r2SCAN run on RaIn2P2 (P63/mmc, No. 194) finished: lattice constant a = 4.226 Å, c = 18.81 Å
PET-OMat-S (machine-learned potential) run on Y3Sc3P2As3Sb (Cm) finished: transverse elastic wave velocity in the polycrystal = 3.083 km s⁻¹, θ_D from the mean sound velocity = 358.5 K
WC run on V3Te (Pm-3n, No. 223) finished: N(E) within ~0.4 eV of E_F = 0.659 states/eV per atom, G_Hill = 101.2 GPa, VRH-averaged elastic modulus E = 257.4 GPa, elastic constant C11 = 350.7 GPa, elastic constant C12 = 106.7 GPa, elastic constant C44 = 89.33 GPa
r2SCAN run on Ga5Al3N6As2 (P3m1), S substituting for As (next to 4 Ga), 1 in 6 finished: N(E) within ~0.4 eV of E_F = 0.074 states/eV per atom
r2SCAN run on V4Ni5 (I4/mmm, No. 139), Zn dopant on a Ni site (next to 8 Ni and 4 V), 1-in-15 replacement finished: N(E) within ~0.4 eV of E_F = 1.089 states/eV per atom
PBEsol run on beta-PbO2 (P42/mnm), (110) surface, 14.1 Å film finished: surface energy per unit area = 0.7 J/m^2
HSE06 run on MnSbTe (P3m1), sheet, 3 layers (remark: doubtful) finished: E_vac − E_F = 5.2 eV
r2SCAN+SOC run on HfPd2Cu (I4/mmm), (100) surface, 7.9 Å film (remark: doubtful: it includes the strain energy of another functional's geometry) finished: surface energy per unit area = 2.1 J/m^2
r2SCAN run on RhCo3Ag2 (P1, No. 1) finished: total magnetic moment per atom = 1.1 μB per atom
PBEsol run on MnCo2Zn (Fm-3m, No. 225) finished: N(E) within ~0.4 eV of E_F = 1.102 states/eV per atom, spin polarization near E_F = 48.97 %, maximum local spin moment = 2.364 Bohr magnetons, magnetocrystalline anisotropy energy (positive for an easy axis) = 0.000 meV per atom, K_MCA (> 0 for an easy axis) = 0.000 MJ/m³, element-resolved orbital moment for the most magnetic element = 0.018 Bohr magnetons
BEEF-vdW run on molybdenum mononitride (P63/mmc, No. 194), Hf dopant on a Mo site (site 1 of 2), 1-in-36 replacement finished: N(E) within ~0.4 eV of E_F = 0.423 states/eV per atom
SevenNet-l3i5 (machine-learned potential) run on CoAuSn6 (R-3), Fe substituting for Co, 1 in 4 finished: energy of substitution = 0.4 eV
EAM (force field) run on (101)-oriented MoPt3Cu2 surface (P4/mmm, No. 123), 8.0 Å thick film finished: surface energy per unit area = 2.4 J/m^2
r2SCAN+SOC run on Zr8Zn7Cu (Fd-3m, No. 227), distant dopant pair finished: N(E) within ~0.4 eV of E_F = 0.633 states/eV per atom
r2SCANh run on hexagonal YGaO3 (P63cm, No. 185), Ta dopant on a Ga site, 1-in-6 replacement finished: calculated largest E_g near the Fermi energy = 2.104 eV, calculated ε(lowest unoccupied) − ε(highest occupied) = 2.052 eV
HSE12s run on Ra2TlTaO6 (Fm-3m, No. 225) (remark: doubtful) finished: harmonic average of the effective mass of holes over crystal directions = 0.681 m_e
HSE06 run on (110)-oriented Au5Ag4Zn4 surface (I4/m, No. 87), 21.3 Å thick film finished: E_vac − E_F = 4.0 eV
revTPSS run on Mg2ZnO3 (Cmc21) (remark: doubtful: it includes the strain energy of another functional's geometry) finished: enthalpy of formation = -2.2 eV atom⁻¹
rev-vdW-DF2 run on Y3Pt2Si3 (Cmcm), As substituting for Si (9-fold site), 1 in 18 finished: N(E) within ~0.4 eV of E_F = 0.416 states/eV per atom
SOGGA run on RuCo2Pt2Al5 (Amm2, No. 38) (remark: doubtful: it includes the strain energy of another functional's geometry) finished: enthalpy of formation = -0.8 eV atom⁻¹
r2SCAN+SOC run on (110)-oriented HfAuCuIn surface (F-43m, No. 216), 9.2 Å thick film finished: calculated E_g = 0.0 eV
HSE12s run on VCdI4 (C2/m), sheet, 1 layer finished: valence band maximum below the vacuum level = 6.6 eV
MS0 run on Ti4MnAu3 (P4/mmm, No. 123) finished: N(E) within ~0.4 eV of E_F = 0.676 states/eV per atom, spin polarization near E_F = 2.06 %, maximum local spin moment = 0.702 Bohr magnetons
r2SCAN run on Pb4Sn3S5Se2 (Cm, No. 8), neutral Pb on the Sn site (site 3 of 3), supercell size: 42 atoms finished: average outward displacement of the defect's nearest neighbors = 0.051 Å, displacement d_max of the most displaced host atom = 0.060 Å
optPBE-vdW run on LaLu5IrTe2 (Amm2, No. 38) finished: N(E) within ~0.4 eV of E_F = 0.831 states/eV per atom
rev-vdW-DF2 run on Bi2InSe4Cl (C2/m), neutral Se vacancy (next to 1 Bi and 2 In), 24-atom cell, from the pure elements (remark: doubtful: it includes the strain energy of another functional's geometry) finished: energy of formation = 2.2 eV
PET-OMAD-S+D3(BJ) (machine-learned potential) run on Hg2SeTe (P3m1, No. 156), P dopant on a Te site (site 1 of 3), 1-in-9 replacement finished: energy of substitution = 0.6 eV
r2SCAN run on CrAlF6 (R-3), neutral Cu interstitial, 32-atom cell finished: cell spin magnetic moment = 13 Bohr magnetons, maximum local spin moment = 2.785 Bohr magnetons
MS-B86bl run on PtNb2S6, neutral vacancy on the S sublattice (site 1 of 3) in a sheet, supercell size: 27 atoms finished: N(E) within ~0.4 eV of E_F = 0.261 states/eV per atom
MACE-MPA-0 (machine-learned potential) run on MgCd6ZnSe8 (P-42m, No. 111), S dopant on a Se site (next to 3 Cd and 1 Mg), 1-in-16 replacement finished: energy of substitution = -0.1 eV
optPBE-vdW run on (010)-oriented La3ScO6 surface (Amm2, No. 38), 18.7 Å thick film finished: valence band maximum below the vacuum level = 5.0 eV
r2SCAN run on In5GaP5As (Pmm2) finished: lattice constant a = 4.141 Å, b-axis length = 4.141 Å, c = 17.63 Å